DFT results

DD-PBE0 on HSE06 geometries predicts that a substitutional Li impurity at the Al site adjacent to a substitutional Si impurity at the Al site in 2H-aluminum nitride (charge 0, spin 1/2, about C1 symmetry, nucleus: Al with 4 N at 1.86 to 1.92 Å, 1.88 Å from the atom with the most spin) (remark: the isotropic part lacks core polarization) has a ²⁷Al isotropic hyperfine coupling constant of -28.4 MHz and a ²⁷Al anisotropic hyperfine constant b (A∥ = a + 2b) of 1.20 MHz. r²SCAN on HSE06 geometries gives a substitutional Ga impurity at the Al site adjacent to a substitutional Mg impurity at the Al site in theta-alumina (charge +1, spin 1, on the Al site with 4 O at a mean 1.77 Å and the Al site with 6 O at a mean 1.93 Å, about C1 symmetry, nucleus: Al with 4 O at 1.73 to 1.83 Å, 3.56 Å from the atom with the most spin) (remark: the isotropic part lacks core polarization) a ²⁷Al isotropic hyperfine coupling constant of -9.94 MHz and a ²⁷Al anisotropic hyperfine constant b (A∥ = a + 2b) of 0.38 MHz.